DFT results

the reaction Ni(iPr-amd)2* → Ni(iPr-amd)* + iPr-amd* on Al/Ni-terminated NiAl(110) precovered with 12.2 Al per nm² (1.64 nm² cell, iPr-amd: N,N'-diisopropylacetamidinate) was studied in harmonic transition-state theory on r2SCAN+rVV10//rev-vdW-DF2 (remark: the same calculation in rev-vdW-DF2 missed its lab check on clean surfaces' barriers; the surface itself rearranges; the saddle has no imaginary mode on a rigid slab; may be too fast, as any rise to the separated fragments isn't counted), where its log10 of the forward rate constant in s⁻¹ (200 °C) equals 8.8, its log10 of the forward rate constant in s⁻¹ (300 °C) equals 9.5 and its log10 of the forward rate constant in s⁻¹ (400 °C) equals 9.9. Within harmonic transition-state theory on RPBE//rev-vdW-DF2, CH3CH(CH3)OH* dissociation to CH3C(CH3)OH* + H* on CH3/Ru(0001) with 5.9 CH3 species/nm² (1.02 nm² cell) (remark: may be too fast, as any rise to the separated fragments isn't counted; the reactant is unbound in this method, so this means little) is found to have a log10 of the forward rate constant in s⁻¹ (200 °C) of -5.1, a log10 of the forward rate constant in s⁻¹ (300 °C) of -2.2 and a log10 of the forward rate constant in s⁻¹ (400 °C) of -0.1. Within harmonic transition-state theory on rev-vdW-DF2, the reaction Cu(iPr-amd)* → Cu(CH3CH(CH2)NC(CH3)NCH(CH3)CH3)* + H* on Al-terminated θ-CuAl2(001) precovered with 2.7 CH3CH(CH2)CH3 per nm² (1.83 nm² cell, iPr-amd: N,N'-diisopropylacetamidinate) (remark: this method missed its lab check on clean surfaces' barriers; the surface itself rearranges; the layer rearranges into a lower form than its reference; counts from the reactant's rearranged layer; the search may have missed a lower arrangement of the layer; may be too fast, as any rise to the separated fragments isn't counted) is found to have a log10 of the forward rate constant in s⁻¹ (200 °C) of -4.7, a log10 of the forward rate constant in s⁻¹ (300 °C) of -1.7 and a log10 of the forward rate constant in s⁻¹ (400 °C) of 0.4. Within harmonic transition-state theory on r2SCAN+rVV10//rev-vdW-DF2, SiH2Cl2* → SiHCl2* + H* on the Si-terminated NbSi2(10-12) surface with 7.8 CH3/nm² preadsorbed (1.53 nm² cell) (remark: the same calculation in rev-vdW-DF2 missed its lab check on clean surfaces' barriers; the surface itself rearranges; it may split as it lands; the layer rearranges into a higher form than its reference, and a lower one may exist; may include a further rebuilding of the surface; the barrier may be far too high, as the top wasn't joined to the reactant; no saddle, as the path falls straight to the products) is found to have a log10 of the forward rate constant in s⁻¹ (200 °C) of 3.5, a log10 of the forward rate constant in s⁻¹ (300 °C) of 4.7 and a log10 of the forward rate constant in s⁻¹ (400 °C) of 5.6. Within harmonic transition-state theory on r2SCAN+rVV10//rev-vdW-DF2, the reaction MoH2Cp2* + O* → MoH2(Cp)* + cyclo[CH(O)CHCHCHCH]* on Mo(110) precovered with 11.4 O per nm² (1.75 nm² cell) (remark: the same calculation in rev-vdW-DF2 missed its lab check on clean surfaces' barriers; an adsorbate's ring lies on the surface, and has nearly left its metal; the layer rearranges into a lower form than its reference; the layer has a lower arrangement that the search missed; the barrier may be far too high, as the path may not begin at the reactant's lowest pose; the barrier may be too low, as DFT didn't follow the whole path; DFT didn't follow the whole path; may be too fast, as any rise to the separated fragments isn't counted) is found to have a log10 of the forward rate constant in s⁻¹ (200 °C, per site at unit coverages) of -10.7, a log10 of the forward rate constant in s⁻¹ (300 °C, per site at unit coverages) of -6.6 and a log10 of the forward rate constant in s⁻¹ (400 °C, per site at unit coverages) of -3.6. the dissociation of adsorbed SiH2I2 into adsorbed SiH2I and adsorbed I on the Si-terminated (111) surface of CoSi2 precovered with 6.3 I per nm² (1.12 nm² cell) was studied in harmonic transition-state theory on rev-vdW-DF2 (remark: this method missed its lab check on clean surfaces' barriers; the layer has a lower arrangement that the search missed; a lower path may have been missed), where its log10 of the forward rate constant in s⁻¹ (200 °C) equals 0.9, its log10 of the forward rate constant in s⁻¹ (300 °C) equals 2.9, its log10 of the forward rate constant in s⁻¹ (400 °C) equals 4.3 and its log10 of the reaction probability per collision from the gas (300 °C, if the layer doesn't block it) equals -9.8. Within harmonic transition-state theory on RPBE//rev-vdW-DF2, the reaction NiCp2* → Ni(Cp)* + (Cp)* on Ni/Si-terminated NiSi(010) (axes b < a < c) (remark: the path may rise further; may include a sideways shift of the top layer, which this method favours; only an estimate, as no saddle converged) is found to have a log10 of the forward rate constant in s⁻¹ (200 °C) of -3.8, a log10 of the forward rate constant in s⁻¹ (300 °C) of -1.0, a log10 of the forward rate constant in s⁻¹ (400 °C) of 1.0, a log10 of the backward rate constant in s⁻¹ (300 °C, per site at unit coverages) of -13.6 and a log10 of the reaction probability per collision from the gas (300 °C) of -12.4. Within harmonic transition-state theory on rev-vdW-DF2, the reaction Ti(N(CH3)2)2Cl2* → Ti(N(CH3)2)Cl2* + N(CH3)2* on Al-terminated γ-TiAl(110) precovered with 5.8 C2H5 per nm² (1.37 nm² cell) (remark: this method missed its lab check on clean surfaces' barriers; the surface itself rearranges; the layer rearranges into a higher form than its reference, and a lower one may exist; may include a further rebuilding of the surface; only an estimate, as no saddle converged; may be too fast, as any rise to the separated fragments isn't counted) is found to have a log10 of the forward rate constant in s⁻¹ (200 °C) of -23.4, a log10 of the forward rate constant in s⁻¹ (300 °C) of -17.5, a log10 of the forward rate constant in s⁻¹ (400 °C) of -13.2 and a log10 of the reaction probability per collision from the gas (300 °C, if the layer doesn't block it) of -30.5.